AlBiTe₃ in P2₁/m, No. 11, (0 1 0) face, 4.1 Å film; DFT (PBEsol); calculated band gap: 1.7 eV
Cu3Au-type InNi₃; r2SCAN meta-GGA; D(E) averaged from about 0.4 eV below to about 0.4 eV above EF: 0.731 states/eV per atom; electron spin polarization in an energy window around EF: -52.93 %; maximum spin magnetic moment on a single atom: 0.348 μB
NbS₂Se₂Sn in C2/m, No. 12, two-dimensional crystal, 1 layer; r2SCAN+D3(BJ); E_vac − EF: 5.6 eV
SrS2O6 in R3, sheet, 3 layers; DFT (PBEsol) (remark: doubtful); ionization potential (IP): 8.1 eV
Fe2PtNi in I-4m2, (100) surface, 3.7 Å film; DFT (PBEsol); mean nearest-neighbor separation: 2.361 Å; distance between the top and bottom atomic planes of the slab: 2.124 Å; min. internuclear distance: 2.300 Å
PoTi in P6₃/mmc, No. 194, (101̄0) face, 9.7 Å film; r2SCAN+SOC; D(E) averaged from about 0.2 eV below to about 0.2 eV above EF: 0.993 states/eV per atom
BCuSSe in Cc, No. 9, (0 1 0) face, 3.6 Å film; DFT (PBEsol); EA: 3.9 eV
AlTe₂Zr₆ in P31m, No. 157, substitutional Br on the Te site (Br(Te)), 1 in 6; MACE-MPA-0 (machine-learned potential); substitution energy E_sub: 1.6 eV
In2Ga3PSb4 in R3m, (11-20) surface, 8.7 Å film; HSE06 hybrid DFT; EA: 3.7 eV
cubic Nb₃Sn, substitutional Ta on the Nb site (Ta(Nb)), 1 in 24; DFT-LDA (remark: doubtful: the cells may differ in a second way, such as a distortion that only some of them made, so their differences needn't come from the stated change); D(E) averaged from about 0.4 eV below to about 0.4 eV above EF: 1.161 states/eV per atom
Al₂TiV in I4/mmm, No. 139, (1 0 0) face, 11.6 Å film; DFT-LDA; D(E) averaged from about 0.2 eV below to about 0.2 eV above EF: 0.779 states/eV per atom
Nb2Ru2CN in Imma; r2SCAN meta-GGA; theoretical density: 9.458 g cm⁻³; mean nearest-neighbor separation: 2.081 Å; a: 4.320 Å; cell length b: 4.323 Å; c lattice constant: 15.57 Å; average nearest-neighbor distance around N (CN = 6): 2.168 Å
AlBaMgPd in R3m, No. 160, (112̄0) face, 11.2 Å film; HSE06 hybrid DFT (remark: doubtful: it includes the strain energy of another functional's geometry); γ_surf: 0.7 J m⁻²
Ti6ZnAs2 in P31m, neutral As vacancy, 54-atom cell; DFT (PBEsol); D(E) averaged from about 0.4 eV below to about 0.4 eV above EF: 0.881 states/eV per atom
ordered Mg₀.₆₂₅Zn₀.₃₇₅ in P6₃/mcm, No. 193, neutral He interstitial (Heᵢ), 32-atom cell; HSE12; D(E) averaged from about 0.4 eV below to about 0.4 eV above EF: 0.268 states/eV per atom
BCa₂Rh₆ in Fm3̄m, No. 225; PBEsol+DMFT; highest long-lived on-site d-electron moment in the paramagnetic (PM) phase: 0.096 μB; largest equal-time local magnetic moment of any d shell: 1.183 μB; mass enhancement m*/m: 1.201